Al(N(CH3)2)3Cl* → Al(N(CH3)2)2Cl* + N(CH3)2* on the Al/Ru-terminated RuAl(110) surface
functional: RPBE//rev-vdW-DF2
forward barrier E_a,fwd, referenced to the adsorbed reactant: 0.34 eV